Within WC, the (010) Ge2Sc2SeTe4 surface (space group Cm) (8.6 Å thick) is found to have an EA of 3.90 eV.

Within r²SCAN, the (11-20) ordered Ga0.2Al0.8P0.8As0.2 surface (space group R3m) (7.8 Å thick) is found to have an EA of 4.20 eV.